Simulation summary

According to r2SCAN, Na2Mg5Al18O32F2 in R3m has an enthalpy of formation of -3.22 eV per atom.

At the HSE06+D3 level, Cd7PdCl12F6 in P312, no. 149 shows a computed band gap including spin-orbit coupling of 2.95 eV, a crystallographic density Dx of 4.42 g/cc and an energy above the convex hull of competing phases of 9 meV/atom.